First-principles data

crystal	system	theory	remark	log10 of the rate constant of crossing the barrier in s⁻¹ (from the adsorbed state, 25 °C)	log10 of the rate constant of crossing the barrier in s⁻¹ (from the adsorbed state, 250 °C)	log10 of the rate constant of crossing the barrier in s⁻¹ (from the adsorbed state, 600 °C)
a-SiO₂ with a free-OH surface coverage of 1.4 groups/nm²	etch step (*O)3Si(OH) + H2O(g) + H2O(g) → (*O)2Si(OH)2 + *OH + H2O(g) (H2O breaking the Si-O back bond, with a second H2O as the proton's relay), Si center with Si-O distances of 1.62, 1.64, 1.64 and 1.66 Å before reaction, 1.66 Å bond cleaved, 1.45 nm² simulation cell	transition-state theory on RPBE//r2SCAN+rVV10	r2SCAN+rVV10 missed its lab check on barriers; a higher saddle may lie on the way; one patch of a glass that a learned potential made; one site of one small amorphous model; the barrier may be largely the molecule's release from another site; the surface is metastable, as it has a lower form	-16.4	-3.7	3.1